First-principles data

Calculations on Y3Cu4Al2 (C2/m) with PET-OMat-S (machine-learned potential) (remark: without LO-TO splitting) yield a highest zone-center phonon of 304 cm⁻¹.